Within transition-state theory on HSE06-D3(BJ)//r²SCAN+rVV10, the reaction [CH3O3S]* + Mo(CO)6 → [CH3O3S]Mo(CO)5* + CO at a full inhibitor layer of methanesulfonic acid (bound by MeSO3H + OH* → CH3SO3* + H2O; 3.6 per nm²) on OH-terminated amorphous Al₂O₃ (7.2 OH nm⁻²) (at a gas pressure of 10 Pa, in a 1.11 nm² simulation cell) (remark: not checked against measurements; one patch of a glass that a learned potential made; the slab has a lower form; with estimated vibrations) is found to have a log10(net TOF / s⁻¹) at 150 °C, without competing reactions of -10.4, a log10(net TOF / s⁻¹) at 250 °C, without competing reactions of -8.2 and a log10(net TOF / s⁻¹) at 350 °C, without competing reactions of -6.7.

The reaction O-H* + Mo(PhEt)2 → O-Mo(PhEt)(PhEt·H)* (Mo(PhEt)2 = bis(ethylbenzene)molybdenum) at a full inhibitor layer of acetic acid (bound by AcOH + OH* → C2H3O2* + H2O; 3.4 per nm²) on OH-terminated amorphous SiO₂ (4.1 OH nm⁻²) (at a gas pressure of 10 Pa, in a 1.45 nm² simulation cell) was studied in transition-state theory on HSE06-D3(BJ)//r²SCAN+rVV10 (remark: not checked against measurements; a spectator ligand has slipped on or left its metal; one patch of a glass that a learned potential made; the product can fall back, so it assumes a further step that takes 1 s; the slab has a lower form; with estimated vibrations), where its log10(net TOF / s⁻¹) at 150 °C, without competing reactions equals -35.4, its log10(net TOF / s⁻¹) at 250 °C, without competing reactions equals -31.6 and its log10(net TOF / s⁻¹) at 350 °C, without competing reactions equals -29.1.